First-principles data

amorphous In-Ga-Zn-O (In:Ga:Zn = 1:2:1), O atom (bonded to 1 In, 1 Ga and 1 Zn at 1.84 to 2.13 Å), defect-free, melt-quenched sample 5 by r2SCAN with semicore states (remark: such values missed their lab check; a learned potential made the glass) -> ¹⁷O quadrupolar coupling constant C_Q 4.69 MHz
tantalum silicide (TaSi2) [P6222], Ir diffusing interstitially by DFT (r2SCAN) -> Bader charge of Ir in the lowest-energy configuration -3.24 e, local magnetic moment on Ir in the most stable configuration 0 μB, ground-state relaxation volume 23.2 Å³, nearest iridium-silicon separation in the lowest-energy state 2.22 angstrom, nearest iridium-tantalum separation in the lowest-energy state 2.75 angstrom
interstitial B in the Mo(100) subsurface, B in its lowest-energy position at depths up to 2.15 Å, 1.3 atoms nm⁻² by r2SCAN+rVV10 on rescaled rev-vdW-DF2 geometries (remark: the same calculation in rev-vdW-DF2 missed its lab check on pure metals; a host atom moved far off its site; metastable, as a structure with a displaced host atom lies lower) -> reaction energy ΔE for BH3(g) → absorbed B + 3/2 H2(g) (ΔE < 0 exothermic) -0.64 eV, energy with respect to surface-adsorbed B 1.68 eV
gaseous MnCp(CO)(CNMe), name: carbonyl(cyclopentadienyl)(methyl isocyanide)manganese by ωB97M-V//ωB97X-D3(BJ) (remark: not checked against measurements; a ground state's spin is unsure) -> first vertical ionization energy 5.94 eV, adiabatic IE 5.57 eV